Formula & Space group & Theory & Unscreened intraband plasma energy [eV] & Lowest-energy plasmon [eV] & Solar-weighted absorptance of an optically thick sample [%] & Fraction of daylight transmitted by a 10-nm-thick film [%] & avg. Im ε$_{inter}$ for λ from 800 to 2500 nm \\
\hline
ScCoGe & P$\bar{6}$2m & r2SCAN & 2.45 & 17.06 & 50 & 24 & 21 \\